Simulation summary

With HSE06 hybrid DFT, we obtain for trigonal Al2LuSi2 in P-3m1 a density of states within about 0.2 eV of the Fermi level of 0.256 states/eV per atom.
Calculations on CsGeO6I in P312 with mBEEF yield a volume of 16.9 Å³/atom.
With r2SCAN meta-GGA, we obtain for orthorhombic Au2RbPSe4 in I222 a calculated smallest direct gap of 1.452 eV.
Calculations on Sc3Al3N2O6 in C2/m with r2SCAN meta-GGA yield a hole mass (harmonic mean over directions) of 1.442 m_e.
With rMS-RPBEl, we obtain for tetragonal Ti2YN3 in I4/mmm (P = 3 GPa) a volume of 11.3 Å³/atom.
Calculations on tetragonal GaAgZn2Sr in I4mm with r2SCAN+SOC (remark: doubtful: it includes the strain energy of another functional's geometry) yield an energy of formation of -0.30 eV/atom.
Calculations on tetragonal SnRhIrTi in I-4m2 with HSE06 hybrid DFT yield a density of states within about 0.4 eV of the Fermi level of 0.147 states/eV per atom, a highest zone-centre vibration of the computed cell of 315.0 cm⁻¹ and an energy of mixing from TiRh2Sn and TiIr2Sn in the I4/mmm structure of -13.67 meV/atom.
Calculations on monoclinic AgAuRb2Se2 in C2/m with HSE06 hybrid DFT yield a calculated band gap of 2.45 eV.
Calculations on LaRhCo2 in R-3m with DFT (PBEsol) (remark: without LO-TO splitting) yield a top optical phonon of 244 cm-1.
Calculations on cubic Ru4AlTa in F-43m with HISS yield a density of states within about 0.2 eV of the Fermi level of 0.777 states/eV per atom.
Calculations on rhombohedral Zn2AgBa in R-3m with DFT (PBEsol) yield a bulk modulus of 44 GPa.
With r2SCAN meta-GGA, we obtain for tetragonal ordered Sr0.5Ca1.5Cu in P4mm a resistivity times mean free path, ρλ (along c) of 15.37 10⁻¹⁶ Ω m².
Calculations on rhombohedral NbAu3SeTe3 in R3m with HSE06 hybrid DFT yield an energy of formation of -0.38 eV/atom.
With DFT (PBEsol), we obtain for tetragonal Hg2LiBSe4 in I-4 (under biaxial strain of +3% in the (001) plane) (remark: without LO-TO splitting) a top optical phonon of 553 cm-1.
With MACE-MPA-0 (machine-learned potential), we obtain for monoclinic Pb5Si3 in Pm a volume of 32.7 Å³/atom.
Calculations on monoclinic PoTe3Cl4 in Cm with r2SCAN+D3(BJ) yield a volume of 29.8 Å³/atom.
Calculations on monoclinic AuAgPt2 in P2/m (under biaxial strain of +2% in the (001) plane) with r2SCAN meta-GGA yield a longest distance from Ag to its first shell of neighbours of 2.862 Å and a strain normal to the (001) plane of -2.008 %.
With DFT (PBEsol), we obtain for ZnNbF6 in P312 (+0.8% biaxial strain in the (0001) plane) (remark: without LO-TO splitting) a top optical phonon of 595 cm-1.
Calculations on monoclinic ordered Sn0.375Si0.125Ge0.5 in Cm (P = 1 GPa) with HSE06 hybrid DFT yield a density of states within about 0.2 eV of the Fermi level of 0.036 states/eV per atom.
Calculations on cubic AlLiCs2Cl6 in Fm-3m (P = 1 GPa) with GW (G0W0@HSE06) yield a calculated smallest direct gap of 7.104 eV.
Calculations on epsilon-nickel nitride (under biaxial strain of +2.4% in the (10-10) plane) with PET-OMAD-S (machine-learned potential) yield a lowest optical phonon at the zone centre (negative if imaginary) of 142.2 cm⁻¹.
Calculations on monoclinic ZnCdMg2Te4 in Cm with DFT (PBEsol) (remark: without LO-TO splitting) yield a top optical phonon of 264 cm-1.
With HSE06 hybrid DFT, we obtain for CaSn2Pb2S5 in Imm2 a mean distance from Sn to its 6 nearest neighbours of 2.936 Å.
Calculations on tetragonal IrNb in P4/mmm with RPA@r2SCAN yield an energy of formation of -0.58 eV/atom.